First-principles data

MgRh₂Si (P4/mmm, tetragonal) / DFT (r2SCAN) (remark: metallic, and in good metals electrons carry most of the heat) / B/G ratio 2.50 / longitudinal sound velocity vL 5.50 km s⁻¹ / S-wave velocity VS 2.81 km s⁻¹ / average sound velocity 3.15 km s⁻¹ / Debye temperature θD 392 K / minimal lattice thermal conductivity (k_min) 1.1 W/mK
K3Fe(SO4)3 (R-3) / r2SCAN+U / atomic volume 15 A^3/atom
Pd8Pt3Au (P-1) / DFT (r2SCAN) / N(EF) with SOC 1.56 per eV per atom
LaRuIrSi₂ (I4̄m2, tetragonal) / DFT (r2SCAN) / (ρλ)_max (worst transport axis) 23.5 ×10⁻¹⁶ Ω m²
Fr₂TlSbBr₆ (Fm3̄m, cubic) / r2SCAN+rVV10 / density of states effective mass for electrons 0.93 m_0 / Nc at 300 K 2.2e+19 cm^-3 / energy of the next conduction band above the lowest one 0.00 eV / effective hole mass 0.12 m_0 / mdh* 0.11 m_0 / effective density of states for holes at T = 300 K 9.3e+17 cm^-3
Eu₃WO₆(BO₃) (P6₃, hexagonal) / DFT (r2SCAN) / K0 89 GPa
V₇Sn (I4/mmm, tetragonal) / DFT (r2SCAN) / DOS at EF 0.94 per eV per atom
RbMnCrSe₃ (P2₁/m, monoclinic) / r2SCAN+rVV10 shifted to the HSE06 gap / zero-frequency electronic refractive index 2.56 / ε∞ 6.55 / refractive index at 589 nm 2.98 / static electronic birefringence 0.331 / Δn at 589 nm 0.656 / energy at which direct absorption first reaches 1 per micrometre 2.20 eV
Hf₄AuInN₂ (P6̄m2, hexagonal) / DFT (r2SCAN) / optical reflectivity R at 450 nm 47 % / optical reflectivity R at 550 nm 52 % / optical reflectivity R at 633 nm 59 % / optical reflectivity R at 650 nm 60 %
silver hexaselenohypodiphosphate (Ag₂PSe₃) (P2₁2₁2₁, orthorhombic) / hybrid DFT (HSE06) / calculated Eg 1.9 eV
Ca₆V₂N₆H (R3̄, rhombohedral) / DFT (r2SCAN) / principal component of the electric field gradient at the hydrogen site -0.05 ×10²¹ V/m² / (Vxx − Vyy)/Vzz at the H site 0.69 / absolute value of eQV_zz/h at the hydrogen nucleus 0.0035 MHz / highest-frequency H NQR line 0.0032 MHz
Ca2MgAu4Al3 (P-4m2) / DFT (r2SCAN) / shortest Au–Al distance 2.50 Å / shortest Mg–Au distance 2.66 Å / shortest Ca–Al distance 3.36 Å
BiSeAt (P3m1, trigonal) / r2SCAN+rVV10 / effective hole mass parallel to the ab plane 0.63 m_0 / hole effective mass along the c axis 1.1 m_0
YPd₈Ga₄ (I4/mmm, tetragonal) / DFT (r2SCAN) / orbital-resolved DOS at EF for Y 4d (eV⁻¹ per Y atom) 0.61 / orbital-resolved DOS at EF for Pd 4d (eV⁻¹ per Pd atom) 0.28 / orbital-resolved DOS at EF for Ga 4s (eV⁻¹ per Ga atom) 0.050 / orbital-resolved DOS at EF for Ga 4p (eV⁻¹ per Ga atom) 0.44
CaZnIn₄ (Cmcm, orthorhombic) / DFT (r2SCAN) / CIE 1976 lightness 89 / CIELAB a* (+ red, − green) 1 / CIE 1976 b* coordinate 0.00 / C* value in CIELAB color space 1
KNaMgTe₂ (I4̄m2, tetragonal) / r2SCAN+rVV10 shifted to the HSE06 gap / ordinary refractive index at 589 nm 2.36 / refractive index along the c axis at 589 nm 2.44